DFT results

Crystal  Space group  System  Theory  Theoretical band gap [eV]
Al3NPAs  P3m1  +2.4% uniaxial strain along [0001]  HSE06  0.00